Computed values

crystal, space group, theory, energy relative to the C2/m order with 100% unlike pairs [meV/atom]
Rb4CuAgP2, Cm, r²SCAN, 1.771